First-principles data

Task: estimate the r2SCAN result for SnTiO3 [P2_1/m].
Answer: average volume per atom 15 Å³/atom